Calculated properties

When NbLaSe<sub>4</sub> in C2/c is calculated with M06 (remark: doubtful), the calculated lowest direct band-gap energy E<sub>dir</sub> is 1.276 eV.
We ran r2SCAN+SOC on InNb<sub>3</sub> in Pm-3n and found that its D(E) averaged from about 0.4 eV below to about 0.4 eV above E<sub>F</sub> is 1.264 states/eV per atom.